Computed values

formula  symmetry  system  method  remark  result
Ir/1T-HfS₂ monolayer with one upper-face S monovacancy (one Ir atom, no substrate)  -  -  rev-vdW-DF2 on r2SCAN+rVV10 geometries  the same calculation in r2SCAN+rVV10 missed its lab check  binding energy (at its deepest site, against the free atom, positive if bound) 6.59 eV; energy relative to the free atom (at the transition state for passing through) -4.92 eV; energy relative to an adatom on the pristine sheet (at its deepest site) -1.36 eV; energy relative to an adatom on the pristine sheet (at the transition state for passing through) 0.32 eV
Ir adatom on free-standing 1L 1H-MoSe₂ with one V_Mo point defect  -  -  rev-vdW-DF2 on r2SCAN+rVV10 geometries  the same calculation in r2SCAN+rVV10 missed its lab check  binding energy (at its deepest site, against the free atom, positive if bound) 10.24 eV; energy relative to the free atom (at the transition state for passing through) -5.87 eV; energy relative to an adatom on the pristine sheet (at its deepest site) -7.09 eV; energy relative to an adatom on the pristine sheet (at the transition state for passing through) -2.71 eV
Cu (copper)  Fm-3m, #225  Al-Ru pair (Al on Cu's site and Ru on Cu's site), 108-site supercell, pair separation 2.52 Å, lattice-site separation 2.53 Å, 4 common host neighbors  RPBE on rescaled r2SCAN geometries  the same calculation in r2SCAN missed its lab check on indium's pairs in Cu and Ag  binding energy (positive if they attract) 0.291 eV
Ni adatom on freestanding h-BN monolayer with a one-ring, six-atom pore, 6 rim atoms each bonded to one H  -  -  HSE06+rVV10 on r2SCAN+rVV10 geometries  the same calculation in r2SCAN+rVV10 missed its lab check; the atom pulls one of the sheet's from its place  binding energy (at its deepest site, against the free atom, positive if bound) 0.77 eV; energy relative to the free atom (at the transition state for passing through) -0.19 eV; energy relative to an adatom on the pristine sheet (at its deepest site) -0.54 eV; energy relative to an adatom on the pristine sheet (at the transition state for passing through) 0.04 eV